Simulation summary

DFT (PBE) predicts that Pt2Mo-type VNi2 (space group Immm) (at 1.5 GPa) has a longest Ni bond length in the first coordination shell of 2.548 Å and a volumetric strain of -0.703 %. DFT (PBEsol) predicts that the magnesium nickel phosphide MgNi<sub>2</sub>P (space group No. 62) (ε_[001] = -1%, uniaxial) has a longest Ni bond length in the first coordination shell of 2.812 Å and a strain averaged over the two transverse directions of 0.303 %. DFT (PBE) gives the platinum palladium nickel silicide PtPd<sub>2</sub>NiSi<sub>4</sub> (space group No. 6) ((001)-plane biaxial strain: +1.5%) a longest Ni bond length in the first coordination shell of 2.530 Å and a lattice strain Δd/d<sub>0</sub> of the (001) planes of -1.599 %. DFT (PBEsol) predicts that the Mg-Co-Ni-Sn compound MgCo<sub>3</sub>Ni<sub>3</sub>Sn<sub>6</sub> (space group No. 35) ((001)-plane biaxial strain: -1.6%) has a longest Ni bond length in the first coordination shell of 2.693 Å and a lattice strain Δd/d<sub>0</sub> of the (001) planes of 0.904 %.